DFT results

Crystal & Space group & Case & Theory & Result \\
\hline
LiGaGeO$_{4}$ & #146 & carriers: electrons & HSE & HSE06 conduction-band effective mass in the light-mass direction 0.42 m_e; HSE06 conduction-band effective mass in the heavy-mass direction 0.44 m_e; m*$_{DOS}$,e (HSE06) 0.43 m_e; assured electron DOS mass m$_{de}$ calculated with the HSE06 hybrid functional 0.43 m_e; electron Fermi-surface complexity factor calculated with the HSE06 hybrid functional 1; assured electron complexity factor (HSE06) 1 \\
YNb$_{3}$O$_{6}$ & #189 & - & r²SCAN & modulus of rigidity 102 GPa; Young's modulus 256 GPa \\